Compound & Space group & Functional & Calculated band gap [eV] \\
\hline
Ba4Sb2IBr & R-3m & HSE06 hybrid DFT & 1.5 \\